First-principles data

Bi$_6$TiO$_8$(PO$_4$)$_2$ [C2, No. 5] by HSE06 => computed band gap E$_g$ 4.15 eV